First-principles data

When SrTeSe2 (Pmn21, #31) is calculated with r2SCAN+rVV10, the shear modulus is 12.6 GPa, the elastic modulus (E) is 32.9 GPa, the Poisson's ratio is 0.31, the D_calc is 4.93 g/cm³, the bulk modulus of elasticity is 27.7 GPa and the universal anisotropic index is 1.3.

When SrCaIrO6 (P-31c) is calculated with r2SCAN, the total magnetic moment per atom is 0.11 μ_B/atom.

We ran r2SCAN on CaMgTi2O6 (C2/c, #15) and found that its 3d-projected electron count per Ti site in the occupied bands is 2.1, its band center ε_3d − E_VBM of occupied Ti states is -2.44 eV, its 2p-projected electron count per O site in the occupied bands is 5.0 and its band center ε_2p − E_VBM of occupied O states is -1.74 eV.

We ran r2SCAN on Ti3MoC4 (I4/mmm) and found that its 3d-projected electron count per Ti site in the occupied bands is 2.7, its 4d-projected electron count per Mo site in the occupied bands is 4.8, its 2p-projected electron count per C site in the occupied bands is 3.3 and its band center ε_2p − E_F of occupied C states is -3.91 eV.

When Mn6RuPt (P4/mmm, #123) is calculated with r2SCAN, the ⟨V_Bader⟩(Mn) is 12.1 Å³, the ⟨V_Bader⟩(Ru) is 18.8 Å³ and the ⟨V_Bader⟩(Pt) is 21.6 Å³.

We ran r2SCAN on Ti2RuS4 (C2/m, #12) and found that its unscreened free-carrier plasma energy ħω_p is 2.79 eV, its unscreened plasma energy (minimum over polarisation directions) is 2.28 eV, its lowest bulk plasmon energy is 8.57 eV, its fraction of incident sunlight absorbed by an opaque specimen is 52 %, its luminous transmittance T_lum for a 10 nm thin film is 38 % and its spectral width of the hyperbolic regime is 0.00 eV.

We ran r2SCAN+rVV10 shifted to the HSE06 gap on La7ReCl12 (R-3, #148) and found that its calculated absorption onset relative to the band gap is 0.01 eV, its direct absorption edge (α = 10 μm⁻¹) is 0.50 eV, its direct contribution to the absorption coefficient at 589 nm is 11 per μm and its η_max of an ideal 0.5 μm thick solar cell (direct transitions only) is 10.6 %.

When TbMoO4F (P21/c, #14) is calculated with r2SCAN, the incompressibility is 92 GPa.

We ran r2SCAN on YNi4Zn8 (I4/mmm, #139) and found that its CIE L* is 80, its CIELAB red-green coordinate a* is -1, its b* is 1 and its colour coordinate C* (CIELAB) is 2.

When Ag3Mg4Mo6O24 (P-1, #2) is calculated with r2SCAN, the bulk modulus of elasticity is 63.0 GPa.

When La2MnRh2 (Immm, #71) is calculated with r2SCAN, the largest sphere-integrated spin magnetisation is 3.90 Bohr magnetons.

We ran r2SCAN+U+rVV10 on KAgNiCl6 (P312, #149) and found that its formation enthalpy is -0.96 eV/atom.

We ran r2SCAN on ordered TlI0.5Br0.5 (P4/mmm, #123) and found that its band gap E_g neglecting spin-orbit coupling (r2SCAN) is 2.00 eV.

When C15H26O3S (P1, #1) is calculated with r2SCAN+rVV10, the B/G is 1.86, the longitudinal speed of sound is 3.91 km/s, the transverse speed of sound is 2.19 km/s, the mean sound speed is 2.43 km/s, the T_D is 364 K and the minimum lattice thermal conductivity is 1.2 W m⁻¹ K⁻¹.

We ran HSE06 on Rb2NaBP2 (C2/m) and found that its calculated smallest direct band-gap energy E_g,dir is 2.62 eV and its calculated band gap including spin-orbit coupling is 2.51 eV.

We ran r2SCAN+U shifted to the HSE06 gap on BiCo4O8 (C2/m) and found that its principal refractive index at 589 nm (axis inclined 20° to c) is 2.76, its index of refraction along b at a wavelength of 589 nm is 2.78 and its index of refraction at 11° to the a-axis for a wavelength of 589 nm is 3.09.